{"formula": "C10H22Cl4Cu2N2", "sg": "P21/c", "xc": "r2SCAN+rVV10 shifted to the HSE06 gap", "E_onset (direct absorption, α = 1/μm) [eV]": 4.65, "calculated onset energy in excess of the band gap Eg [eV]": 0.13, "E_onset (direct absorption, α = 10/μm) [eV]": 5.72, "α_direct at λ = 589 nm [per μm]": 0.00, "η_max of an ideal 0.5 μm thick solar cell (direct transitions only) [%]": 0.0}
{"formula": "C14H12N2O2", "sg": "Pc", "xc": "r2SCAN+rVV10 shifted to the HSE06 gap", "E_onset (direct absorption, α = 1/μm) [eV]": 3.20, "calculated onset energy in excess of the band gap Eg [eV]": 0.26, "E_onset (direct absorption, α = 10/μm) [eV]": 3.20, "α_direct at λ = 589 nm [per μm]": 0.00, "η_max of an ideal 0.5 μm thick solar cell (direct transitions only) [%]": 2.5}
{"formula": "BaSrMgS3", "sg": "Pnma", "xc": "r2SCAN+rVV10 shifted to the HSE06 gap", "E_onset (direct absorption, α = 1/μm) [eV]": 3.68, "calculated onset energy in excess of the band gap Eg [eV]": 0.38, "E_onset (direct absorption, α = 10/μm) [eV]": 4.53, "α_direct at λ = 589 nm [per μm]": 0.00, "η_max of an ideal 0.5 μm thick solar cell (direct transitions only) [%]": 0.5}
{"formula": "PdF2", "sg": "P3121", "xc": "r2SCAN shifted to the HSE06 gap", "E_onset (direct absorption, α = 1/μm) [eV]": 3.00, "calculated onset energy in excess of the band gap Eg [eV]": 0.17, "E_onset (direct absorption, α = 10/μm) [eV]": 3.16, "α_direct at λ = 589 nm [per μm]": 0.00, "η_max of an ideal 0.5 μm thick solar cell (direct transitions only) [%]": 4.2}
{"formula": "SrCaAg2F6", "sg": "P21/c", "xc": "r2SCAN shifted to the HSE06 gap", "E_onset (direct absorption, α = 1/μm) [eV]": 4.97, "calculated onset energy in excess of the band gap Eg [eV]": 0.81, "E_onset (direct absorption, α = 10/μm) [eV]": 7.01, "α_direct at λ = 589 nm [per μm]": 0.00, "η_max of an ideal 0.5 μm thick solar cell (direct transitions only) [%]": 0.0}
{"formula": "C10H4Cl6N2", "sg": "C2/c", "xc": "r2SCAN+rVV10 shifted to the HSE06 gap", "E_onset (direct absorption, α = 1/μm) [eV]": 4.37, "calculated onset energy in excess of the band gap Eg [eV]": 0.28, "E_onset (direct absorption, α = 10/μm) [eV]": 4.49, "α_direct at λ = 589 nm [per μm]": 0.00, "η_max of an ideal 0.5 μm thick solar cell (direct transitions only) [%]": 0.0}
{"formula": "CsAgAc2F8", "sg": "P2/m", "xc": "r2SCAN shifted to the HSE06 gap", "E_onset (direct absorption, α = 1/μm) [eV]": 6.26, "calculated onset energy in excess of the band gap Eg [eV]": 1.16, "E_onset (direct absorption, α = 10/μm) [eV]": 7.81, "α_direct at λ = 589 nm [per μm]": 0.00, "η_max of an ideal 0.5 μm thick solar cell (direct transitions only) [%]": 0.0}
{"formula": "Gd2W2O9", "sg": "P21/c", "xc": "r2SCAN shifted to the HSE06 gap", "E_onset (direct absorption, α = 1/μm) [eV]": 4.75, "calculated onset energy in excess of the band gap Eg [eV]": 0.01, "E_onset (direct absorption, α = 10/μm) [eV]": 4.83, "α_direct at λ = 589 nm [per μm]": 0.00, "η_max of an ideal 0.5 μm thick solar cell (direct transitions only) [%]": 0.0}